crystal, system, method, remark, result
polar o-ZrO2 with 6.25% of the cations replaced by Sn, "(111) film at -2% biaxial strain, one quasi-random Zr30Sn2O64 cell", LDA, not checked against measurements, "mean static relative permittivity at constant strain 23.0; out-of-plane static relative permittivity of the film, strain-clamped 24.0; ε_∞ (mean) 5.49; long-axis (a) static dielectric constant, strain-clamped 19.9; static relative permittivity ε_r along the b axis at constant strain 24.2; ε_cc(0) at fixed strain, c being the polar axis 24.9"
the reactant complex of the gas-phase protolysis TaBr5 + (CH3)3CNH2 → Ta((CH3)3CNH)Br4 + HBr, singlet, ωB97X-D3(BJ), -, H–Br distance (bond formed in the reaction) 2.83 Å; Mayer bond order for the hydrogen–bromine bond established in the course of the reaction 0.00
amorphous Ta2O5 surface with an OH density of 4.7 nm⁻², "reaction O-Ti(NMe2)3* + H2O → O-Ti(NMe2)2(OH)* + HNMe2 (co-reactant's ligand exchange; following O-H* + Ti(NMe2)4 → O-Ti(NMe2)3* + HNMe2; the grafted Ti is bonded to two O and one OH of the surface), 1.27 nm² cell", transition-state theory on r2SCAN+rVV10, this method missed its lab check on barriers; a barrierless path may exist; a higher saddle may lie on the way; a lower path may exist; one patch of a glass that a learned potential made; other bonds change too, "base-10 logarithm of the rate constant (s⁻¹) at 100 °C, with the adsorbed state as the initial state 7.5; base-10 logarithm of the rate constant (s⁻¹) at 200 °C, with the adsorbed state as the initial state 9.0; base-10 logarithm of the rate constant (s⁻¹) at 300 °C, with the adsorbed state as the initial state 9.9; base-10 logarithm of the rate constant (s⁻¹) at 400 °C, with the adsorbed state as the initial state 10.5"
"hydroxylated monoclinic ZrO2(001), with 7.5 bridging OH per nm²", "C atom (in C3H9Si; bonded to 3 H and Si; one of 3 alike) of the adsorbed product of the step O-H* + SiMe3(NMe2) → O-SiMe3* + HNMe2, coverage 0.93 per nm²", r2SCAN ΔSCF on r2SCAN+rVV10 geometries, "its lab check passed, but had no case like this; the product may have lower forms", "C 1s binding energy (referenced to the vacuum level of the adsorbate-free surface, calibrated to one measured line) 288.93 eV"
cubic cadmium(II) telluride, "Re(Cd) center, net spin 1 μB at charge +2 and 0 μB at charge +1", DD-r2SCAN, such values missed their lab check, "photon energy of vertical emission on electron capture at charge +2, if radiative 1.18 eV; vertical defect-to-conduction-band transition energy, initial charge +1 1.54 eV; vertical photoluminescence energy for hole capture at charge +1 0.26 eV; vertical photoionization energy for hole emission from charge state +2 0.62 eV"
gaseous RhOI, name: iodooxorhodium, binary-encounter-Bethe (BEB) theory on G0W0 levels//ωB97X-D3(BJ), not checked against measurements, ionization rate constant K_iz for Maxwellian electrons at T_e = 2 eV 5.7e-16 m³/s; ionization rate constant K_iz for Maxwellian electrons at T_e = 3 eV 4e-15 m³/s; ionization rate constant K_iz for Maxwellian electrons at T_e = 5 eV 2.3e-14 m³/s; ionization rate constant K_iz for Maxwellian electrons at T_e = 10 eV 1e-13 m³/s
"Mo(110), with half a layer of O in threefold hollows (2×1)", "N atom (bonded to 2 C and Hf, and to Mo of the surface; one of 2 alike) of intact adsorbed Hf(NEtMe)4, coverage 0.55 per nm²", PBEsol ΔSCF on r2SCAN+rVV10 geometries, "its lab check passed, but had no case like this; at best metastable, as a reacted form is lower", "N 1s core-level binding energy (CLBE, Fermi-level reference, aligned to one measured peak) 397.86 eV"
hydroxylated hexagonal La2O3(0001) surface with 10.0 OH/nm², "band of the Si-O stretch of O bonded to three La and Si (mixed with the symmetric La-O stretch of O bonded to three La and Si; one mode per cell) at the reacting site after the step O-H* + SiMe3(NMe2) → O-SiMe3* + HNMe2, 1.2 nm² cell", rev-vdW-DF2, such values missed their lab check in r2SCAN+rVV10; one of several forms of this termination; the product may have lower forms, vibrational frequency in the harmonic approximation 914 cm⁻¹
Ni at the Σ9 (114)[1-10] symmetric tilt grain boundary in fcc Rh, one solute atom per 1.23 nm², RPBE, only its sign in r2SCAN was checked against measurements; the fracture surfaces are metastable, "change in Griffith work of interfacial separation per solute atom (Rice-Wang, negative if embrittling), solute at the energetically preferred site on either fracture surface -0.05 eV"
Zn on Hf's site near the interface of amorphous HfO2 on amorphous InGaZn4O7, "1.0 Å into the amorphous HfO2 from interface 2, at a site bonded to 7 O", HSE06, one site in one model; a metastable level; not converged with the cell's size; this method missed its lab check; includes rebonding, vertical CTL (-1 → -2) referenced to the VBM of a-InGaZn4O7 3.04 eV; Franck-Condon relaxation energy in charge state -2 after the vertical transition from -1 1.61 eV; vertical CTL (-2 → -1) referenced to the VBM of a-InGaZn4O7 0.29 eV; Franck-Condon relaxation energy in charge state -1 after the vertical transition from -2 1.13 eV; ΔQ between the relaxed geometries of charge states -1 and -2 19.4 amu^½ Å
hydroxylated (0001) surface of wurtzite ZnO with 5.6 bridging OH groups per nm², "O atom (bonded to C; accepting an H bond from O) of intact adsorbed acetylacetone (enol), coverage 0.92 per nm²", HSE06 ΔSCF on r2SCAN+rVV10 geometries, "not checked against measurements; the slab has an unscreened polarization field; at best metastable, as a reacted form is lower; a bond of the surface opens", O 1s binding energy shift relative to O bonded to C in gas-phase acetylacetone -2.63 eV
hydroxylated monoclinic HfO2 (001) facet with 7.6 μ-OH groups per nm², "F atom (bonded to Hf of the surface; accepting an H bond from O) of reacted XeF2 (split into Xe (with no bond to the surface) and 2 × F (on Hf)), coverage 0.95 per nm²", r2SCAN ΔSCF on r2SCAN+rVV10 geometries, "its lab check passed, but had no case like this; other products may be lower", "F 1s binding energy (referenced to the vacuum level of the adsorbate-free surface, calibrated to one measured line) 688.44 eV"
single Au atom on freestanding pristine monolayer PtSe2 in the 1T phase, -, r2SCAN+rVV10, not checked against measurements; may not be converged, "ΔE‡ for passage through the sheet, relative to the landing site 1.94 eV"
fluorinated m-ZrO2(-111) with 18.0 F/nm², "reaction Zr(SCH3)2* + F* + CH3SH(g) → Zr(SCH3)3* + HF(g) at a top Zr atom (originally bonded to 6 F; already out on the surface, 6.4 Å from its lattice site), in a rebuilt form of the surface, 1.33 nm² cell", rev-vdW-DF2//r2SCAN+rVV10, "not checked against measurements; a state may be metastable; includes a rearrangement of the surface; the surface has many rebuilt forms, and lower ones may exist; the surface is metastable, as it has a lower form", reaction energy of the ligand uptake step 0.78 eV
GaN with Si3N4 films on its polar faces, N atom (bonded to 4 Ga at 1.92 to 1.97 Å; 3.2 Å from the defect's centre; 6.0 Å into the GaN from the interface at the N face (000-1) of GaN) at an N vacancy (charge +1; 6.0 Å into the GaN from the interface at the N face (000-1) of GaN) in a stack, PBEsol ΔSCF on HSE06 geometries, atoms' shifts narrowly missed their lab check; one small model of the interface, ΔE_B(N 1s) with respect to the mean E_B inside the GaN without the defect 0.39 eV; initial-state N 1s CLS vs. the mean line of the defect-free GaN interior 0.45 eV; final-state shift ΔE_fin(N 1s) relative to the defect-free GaN interior mean -0.06 eV
LiNbO3-type lithium metatantalate, Nb(Ta) center, HSE06, this charge state isn't settled, "closest niobium–oxygen distance, charge state +4 1.80 Å; off-center distance of the Nb dopant, charge state +4 0.65 Å"